First-principles data

| Formula | Space group | System | Functional | Remark | Work function [eV] | experiment |
|---|---|---|---|---|---|---|
| rhombohedral PtAu(10-10) slab | R-3m, rhombohedral | slab thickness = 4.1 Å | DFT-r2SCAN | - | 5.60 | - |
| orthorhombic Ti2AlSi3(010) slab | Amm2, orthorhombic | slab thickness = 3.6 Å | DFT-PBEsol | - | 4.50 | - |
| monoclinic LiMg2Sn(010) slab | Cm, monoclinic | slab thickness = 10.0 Å | DFT (LDA) | - | 3.43 | - |
| ZrNi | - | film with its surfaces parallel to the (001) planes, approximately 8 Å thick, with Si on the outermost Ni sites | DFT-PBE | - | 3.90 | - |
| ε-Cu3Sn(100) slab | Pmmn, orthorhombic | slab thickness = 8.5 Å | DFT-PBEsol | - | 4.66 | - |
| L11 silver antimony ditelluride(11-20) slab | - | slab thickness = 8.6 Å | DFT-PBE | - | 4.31 | - |
| Hf2RuNi | P4/mmm | (110) surface, 8.9 Å film | WC | - | 3.79 | - |
| monoclinic TaSnS2Se2 | Pm, monoclinic | two-dimensional (2D) nanosheet, number of layers: 1 | r2SCAN+D3(BJ)-ATM+SOC | doubtful | 5.41 | - |
| tetragonal niobium(III) nitride(110) slab | I4_1md, tetragonal | slab thickness = 4.1 Å | DFT-r2SCAN | - | 2.76 | NbN (phase not stated): work function = 3.92 eV |
| HfW | Pm-3m | (110) surface, 9.3 Å film | DFT-r2SCAN | - | 4.51 | - |
| orthorhombic titanium monosilicide(010) slab | Cmmm, orthorhombic | slab thickness = 4.1 Å | DFT (LDA) | - | 3.93 | - |
| MoSeTe | - | two-dimensional (2D) nanosheet | DFT-HSE06 | doubtful: this k-mesh is coarse for a metal | 4.63 | - |